{"formula": "NaCdBi (013) surface", "sg": "Pnma", "xc": "r2SCAN+rVV10", "surface energy [J/m2]": 0.5}
{"formula": "Y₂Ir₃Si₅ (101) surface", "sg": "Ibam", "xc": "LDA", "surface energy [J/m2]": 1.7}
{"formula": "RbK₂SmV₂O₈ (0001) surface", "sg": "P3̄m1", "xc": "r2SCAN", "remark": "may be polar", "surface energy [J/m2]": 0.8}
{"formula": "MgInBr₃ (001) surface", "sg": "Pnma", "xc": "r2SCAN+rVV10", "surface energy [J/m2]": 0.2}
{"formula": "MgCr2Se4", "sg": "Fd-3m", "case": "(310) surface", "xc": "r2SCAN", "remark": "may be polar", "surface energy [J/m2]": 0.7}
{"formula": "ordered Mg₀.₅Hg₀.₅SiAs₂ (100) surface", "sg": "I4̄", "xc": "r2SCAN", "surface energy [J/m2]": 0.8}
{"formula": "Ag₂O₃ (111) surface", "sg": "Fdd2", "xc": "r2SCAN", "surface energy [J/m2]": 0.8}
{"formula": "LaY₂Ga₄ (112) surface", "sg": "Immm", "xc": "r2SCAN", "surface energy [J/m2]": 1.1}
{"formula": "ZrCrMn (001) surface", "sg": "Pm", "xc": "r2SCAN", "surface energy [J/m2]": 1.9}
{"formula": "Ca2MoO4", "sg": "Pbca", "case": "(010) surface", "xc": "r2SCAN+U", "surface energy [J/m2]": 1.1}
{"formula": "Hf₄AuC₂N (011̄5) surface", "sg": "R3̄m", "xc": "r2SCAN", "surface energy [J/m2]": 1.9}
{"formula": "YIrSi (111) surface", "sg": "P2₁3", "xc": "r2SCAN", "surface energy [J/m2]": 1.8}
{"formula": "Sc₂InS (101̄1) surface", "sg": "P6₃/mmc", "xc": "r2SCAN+rVV10", "surface energy [J/m2]": 1.2}
{"formula": "Cs12Hg12GaSb11Se36", "sg": "Cm", "case": "(11-1) surface", "xc": "r2SCAN", "remark": "perhaps lowered by a distortion", "surface energy [J/m2]": 0.1}
{"formula": "Rb₃Ta(O₂)₄ (101) surface", "sg": "I4̄2m", "xc": "r2SCAN", "surface energy [J/m2]": 0.3}
{"formula": "AlVMoO₇ (100) surface", "sg": "Pnma", "xc": "r2SCAN+U", "surface energy [J/m2]": 0.4}
{"formula": "Cs₂NaGdI₆ (110) surface", "sg": "Fm3̄m", "xc": "r2SCAN", "surface energy [J/m2]": 0.1}
{"formula": "La₂Y₃Pt₄ (001) surface", "sg": "P2₁/c", "xc": "r2SCAN", "surface energy [J/m2]": 1.0}
{"formula": "Ca₇Cu₁₆MoS₁₆ (001) surface", "sg": "C2/m", "xc": "r2SCAN", "surface energy [J/m2]": 0.4}
{"formula": "Gd₂AgIn₃ (102) surface", "sg": "Pmm2", "xc": "r2SCAN", "surface energy [J/m2]": 0.9}
{"formula": "Cu₃Au₄ (107) surface", "sg": "I4/mmm", "xc": "r2SCAN", "surface energy [J/m2]": 1.1}
{"formula": "AgSb₂S₃Cl (101̄) surface", "sg": "P2₁/m", "xc": "r2SCAN", "surface energy [J/m2]": 0.3}
{"formula": "MgSnBi2", "sg": "I-42d", "case": "(103) surface", "xc": "r2SCAN+rVV10", "surface energy [J/m2]": 0.5}
{"formula": "WGe₂ (001) surface", "sg": "Pnma", "xc": "RPBE", "surface energy [J/m2]": 1.5}